Calculated properties

MgZnSn2As4 (Pc, No. 7), lattice parameters set to MgZnGe2As4 values
functional: DFT-r2SCAN
remark: without LO-TO splitting
highest-frequency Γ mode without LO–TO splitting: 355 cm^-1

KNaCa2Cl2Br4 (Amm2)
functional: DFT-PBEsol
static dielectric constant ε_0: 8.0

wurtz-stannite CZSiS, (001) in-plane biaxial strain of -0.75%
functional: DFT-HSE06
calculated smallest direct gap: 2.736 eV
measured: unstrained Cu2ZnSiS4 (wurtz-stannite, Pmn21): smallest direct gap 3.39 eV (single crystal, E perpendicular to c, extrapolated to 0 K, piezoreflectance)

Fr4Au4Se3S (Imm2, No. 44), P = 1.5 GPa
functional: DFT-HSE06
calculated smallest direct gap: 2.759 eV

Co2VSi3 (P-4m2, No. 115)
functional: DFT-HSE06
DOS within ~0.2 eV of E_F: 0.293 states/eV per atom
G_H: 94.03 GPa
Hill-averaged Young's modulus: 244.6 GPa
second-order elastic constant C11: 305.2 GPa
second-order elastic constant C12: 170.2 GPa
second-order elastic constant C13: 139.2 GPa

TaRu5 (P-62m)
functional: AM05
DOS within ~0.2 eV of E_F: 1.028 states/eV per atom

Cs2LiAlH6 (P-3m1, No. 164)
functional: DFT-HSE06
calculated energy band gap: 3.75 eV

MoFe2AlN (P4/mmm, No. 123)
functional: DFT (LDA)
remark: doubtful: it includes the strain energy of another functional's geometry
formation energy from the elements: -0.51 eV per atom

Hg2Zn4S3Se3 (P3m1, No. 156), under uniaxial strain of +1% in the [0001] direction
functional: DFT-HSE06
remark: without LO-TO splitting
highest-frequency Γ mode without LO–TO splitting: 324 cm^-1

RbY2InS4 (P-6m2, No. 187)
functional: BEEF-vdW
remark: without LO-TO splitting
highest-frequency Γ mode without LO–TO splitting: 300 cm^-1

Be5Zr (P6/mmm)
functional: rSCAN
formation energy from the elements: -0.27 eV per atom

BaCu2Al (R-3m, No. 166)
functional: DFT (LDA)
V/N: 21.5 Å³/atom

PtNi5 (P-6m2, No. 187)
functional: DFT-PBEsol
total magnetic moment per atom: 0.60 μ_B/atom

Li2GaBS4 (I-4, No. 82)
functional: DFT-PBEsol
V/N: 17.1 Å³/atom

NbS2Cl2 (C2/m), on the lattice of NbSe2Cl2
functional: HSE06+D3(BJ)
calculated energy band gap: 2.41 eV
measured: unstrained NbS2Cl2 (C2/m): band gap 1.89 eV (single crystal, 298 K, indirect, optical absorption)

HgMgSe2 (Pmc21, No. 26), (001) in-plane biaxial strain of +2.4%
functional: DFT-HSE06
remark: without LO-TO splitting
highest-frequency Γ mode without LO–TO splitting: 266 cm^-1

Cd2AsI (I-42d, No. 122), lattice parameters set to Cd2AsBr values
functional: DFT-r2SCAN
calculated energy band gap: 1.24 eV

CsBrF2 (P63/mmc, No. 194)
functional: PBE0-1/3+SOC
remark: without LO-TO splitting
highest-frequency Γ mode without LO–TO splitting: 511 cm^-1

Rb2Ba2BiSb (P-4m2)
functional: PBE0
second-order elastic constant C33: 33.33 GPa
second-order elastic constant C44: 7.13 GPa
Poisson's ratio ν_H in the Hill approximation: 0.298
longitudinal sound velocity v_l (polycrystalline): 2.642 km/s
transverse sound velocity v_t of the polycrystalline aggregate: 1.417 km/s
Debye temperature derived from elastic moduli: 127.5 K

Mn3ZnO4 (P-43m, No. 215)
functional: DFT-HSE06
remark: not the ground state
longitudinal sound velocity v_l (polycrystalline): 6.020 km/s
transverse sound velocity v_t of the polycrystalline aggregate: 2.557 km/s
Debye temperature derived from elastic moduli: 364.4 K

Fr2CsRbPt2H4 (Amm2, No. 38)
functional: DFT-PBEsol
G_H: 5.15 GPa
Hill-averaged Young's modulus: 13.94 GPa
frequency of the highest optical mode at Γ in the computed cell: 1984 cm^-1
alloy formation enthalpy from the Amm2 parent compounds Fr3CsPt2H4 and CsRb3Pt2H4: 3.959 meV atom⁻¹
Poisson's ratio ν_H in the Hill approximation: 0.352
longitudinal sound velocity v_l (polycrystalline): 1.791 km/s

Nb2V4N3 (C2)
functional: DFT-HSE06
DOS within ~0.4 eV of E_F: 0.382 states/eV per atom
G_H: 140.2 GPa
Hill-averaged Young's modulus: 362.8 GPa
frequency of the highest optical mode at Γ in the computed cell: 738.3 cm^-1
alloy formation enthalpy from the P-31m parent compounds Nb2N and V2N: 70.97 meV atom⁻¹
Poisson's ratio ν_H in the Hill approximation: 0.294

chromium diphosphide (CrP2) (P63/mmc, No. 194)
functional: SOGGA11
compression modulus: 138 GPa

In3Al2P3As2 (Imm2, No. 44)
functional: BLYP
calculated energy band gap: 0.33 eV